[HSE06 on r²SCAN geometries] a-InGaZnO4 model prepared by cooling at 270 K/ps, Ga atom (bonded to 4 O; 3.40 Å from the defect) at an O vacancy (charge +2; the missing O was bonded to 1 In, 1 Ga and 2 Zn; nearest metals Ga at 2.2 Å, In at 2.4 Å, Zn at 2.7 Å, Zn at 2.9 Å and Ga at 3.3 Å) (remark: such values missed their lab check; a learned potential made the glass): ⁷¹Ga quadrupolar coupling constant C_Q = 20.0 MHz